DFT results

r²SCANh, of the electrons alone, at long wavelengths predicts that LaSbS3 (P21/m) has a birefringence of 0.392 and an index of refraction (n) of 2.772.
HSE06, of the electrons alone, at long wavelengths predicts that CaTa3ON5 (Cmcm) has a birefringence of 0.570 and an index of refraction (n) of 2.822.
r²SCAN, of the electrons alone, at long wavelengths gives MgSi2O5 (Cmme) a birefringence of 0.033 and an index of refraction (n) of 1.480.
HSEsol, of the electrons alone, at long wavelengths predicts that CuSi2P3 (Cmc21) has a birefringence of 0.115 and an index of refraction (n) of 3.331.
r²SCAN, of the electrons alone, at long wavelengths gives ordered Ba0.5Sr1.5ScTaO6 (Pn-3) a birefringence of 0.000 and an index of refraction (n) of 2.088.
r²SCAN, of the electrons alone, at long wavelengths predicts that Sr2HfO4 (P42/ncm) has a birefringence of 0.001 and an index of refraction (n) of 1.939.
HSE06, on the structure from r²SCAN+U, of the electrons alone, at long wavelengths predicts that CaFe3Ti4O12 (Im-3) has a birefringence of 0.000 and an index of refraction (n) of 2.404.
HSE06, of the electrons alone, at long wavelengths predicts that CsCN3 (P-1) has a birefringence of 0.234 and an index of refraction (n) of 1.498.
r²SCAN, of the electrons alone, at long wavelengths gives La2YTa3O12 (C2/c) a birefringence of 0.102 and an index of refraction (n) of 2.073.
r²SCAN, of the electrons alone, at long wavelengths predicts that LiVO3 (Cc) has a birefringence of 0.135 and an index of refraction (n) of 1.682.
r²SCAN0, of the electrons alone, at long wavelengths gives CaLu2O4 (Fd-3m) a birefringence of 0.000 and an index of refraction (n) of 1.801.
r²SCAN, of the electrons alone, at long wavelengths predicts that YAc3Be4O10 (P1) has a birefringence of 0.040 and an index of refraction (n) of 1.995.
r²SCANh, of the electrons alone, at long wavelengths predicts that CaPbTi2O6 (Pmn21) has a birefringence of 0.063 and an index of refraction (n) of 2.427.